DFT results

rVV10 gives the hafnium zirconium sulfide Hf3ZrS8 in #164 (in the Hf3TiS8 lattice) a lowest ω_opt(Γ) (< 0 if imaginary) of 18.72 cm^-1.